1. α-cristobalite SiO2(101) slab bearing 4.9 single silanols (≡Si-OH) per square nanometer of surface, band of the Si-O stretch of OH bonded to Si (mixed with the bend of OH bonded to Si; motion of the slab's own bonds; 8 modes per cell) at the reacting site before the step In-O-H* + HfCl4 → In-O-HfCl3* + HCl (earlier: InMe3 binds at O-H and loses Me as CH4, then H2O replaces the grafted group's Me with OH, releasing CH4 (twice)), cell area 1.6 nm²: PBEsol mean bond length ⟨r⟩ of the stretching bonds 1.634 angstrom